Calculated properties

crystal, symmetry, system, theory, remark, result
gas-phase dissociative electron attachment e⁻ + InMe2Ph → InMe2⁻ + Ph, -, -, B2GP-PLYP-D3(BJ)//ωB97X-D3(BJ), not checked against measurements, 0 K thermochemical limit for the reaction 2.02 eV
"OH/cubic TaN(100) adsorption system (bare surface, distorted)", -, "not dissociated, surface concentration 0.65E14 cm-2", RPA@PBEsol//r²SCAN+rVV10, "not checked against measurements; the thin slab distorts; the surface is metastable, as it has a lower form", adsorption energy E_ads (negative = exothermic) -4.18 eV
bare m-WO3(001) surface, -, "ordered monolayer of the amine C10H6F17N (R-NH2 → RNH2*, R = 1H,1H,2H,2H-perfluorodecyl)", BEEF-vdW on rev-vdW-DF2 geometries, this kind of calculation missed its lab check, "surface coverage giving the lowest energy per molecule, out of 1.84 and 3.69 3.69 molecules/nm²"
monoclinic ZrO2, P21/c, "interstitial H, charge -1", r²SCAN, -, "⟨q_Bader⟩ over 2 Zr atoms at 2.0 Å from the defect centre 2.58 e; mean Bader charge on the 2 O atoms in the lower-valued of 2 groups at 2.2 Å from the defect centre -1.34 e; Bader charge on a single O atom at 2.2 Å from the defect centre, the higher of 2 distinct values there -1.28 e; Bader charge on a single O atom at 2.3 Å from the defect centre -1.29 e; Bader charge on a single Zr atom at 2.4 Å from the defect centre 2.65 e; mean Bader charge on the 2 O atoms in the lower-valued of 2 groups at 2.6 Å from the defect centre -1.36 e"
isolated slab of 2 cation layers cut parallel to the (-201) plane of β-Ga2O3 (space group C2/m), -, "indices defined for lattice constants 12.2, 3.0, 5.8 Å, nothing adsorbed", r²SCAN+rVV10, "not checked against measurements; the film left that phase as it relaxed, and what it became depends on the search", mean bond length of oxygen with 3 cation neighbours on the face of lower vacuum level E_vac 1.92 Å; average Bader charge of O bonded to 3 cations at the surface with the lower vacuum level -1.27 e
gas-phase reaction SiH2I2 + NH3 → SiH2I(NH2) + HI, -, -, ωB97M(2)//PBE0-D3(BJ), not checked against measurements; the barrier from the reactants' complex may be much higher, "enthalpy of activation at 298 K (one step, relative to separated reactants) 17.1 kJ/mol"
gaseous SiHFClI, -, name: chlorofluoroiodosilane, ωB97M-V//ωB97X-D3(BJ), not checked against measurements, adiabatic EA 0.76 eV; VDE (anion) 2.57 eV
am-Al2O3 with a surface OH concentration of 7.2 per nm², -, "B atom (bonded to 3 H, and to O of the surface) of intact adsorbed BH3, adsorbed at an areal density of 0.90/nm²", PBEsol ΔSCF on r²SCAN+rVV10 geometries, "its lab check passed, but had no case like this; one small patch, and a learned potential made the glass; the surface is metastable, as it has a lower form; a bond of the surface opens", B 1s core-electron binding energy (CEBE) from the adsorbate-free substrate's vacuum level on a scale anchored to one measured line 194.02 eV
monoclinic HfO2, -, "Fe_i center, q = +3, S = 3/2, n_def = 1×10²⁰ cm⁻³, without phonon–carrier scattering, orientational average", r²SCAN + T-matrix and Boltzmann transport, this method missed its lab check on dopants that give free carriers; the defect's scattering is probably a little low; leaves out scattering by the defect's spin or reorientation; the host's anharmonic force constants fit less well than usual, lattice contribution to the thermal conductivity at 200 K 14.7 W/m·K; lattice contribution to the thermal conductivity at 400 K 7.95 W/m·K; lattice contribution to the thermal conductivity at 600 K 5.64 W/m·K
h-BN, P63/mmc, Ca on B's site, r²SCAN+rVV10 with HSE06 band edges, this method missed its lab check on levels, "E_ZPL (electron capture, initial charge 0) 3.03 eV; dFC (electron capture, initial charge state 0) 0.59 eV; average phonon energy ⟨ħω⟩ for electron trapping at a defect of charge 0 111 meV; classical electron capture barrier for charge state 0 2.51 eV; luminescence band width at room temperature for capture of an electron by the defect with charge 0 0.61 eV"
polar orthorhombic Hf0.5Zr0.5O2 doped with 6.25% Sc (cation-site basis) with both compensating (1.56%) and uncompensated (1.56%) vacancies on the O sites, -, "zero stress, one Hf15Zr15Sc2O62 special quasirandom structure (SQS)", HSE06, not checked against measurements, calculated bandgap (counting any defect levels) 2.22 eV
wurtzite GaN, P63mc, Pt on Ga's site, r²SCAN with HSE06 band edges, "spin-orbit coupling matters here, and is left out; less sure for a partly filled d or f shell; a charge may not be stable; an unsure finite-size correction; the host's gap may be too narrow", (+3/+2) triple donor level above the valence band 0.12 eV; (+3/+2) triple donor level below the conduction band 3.09 eV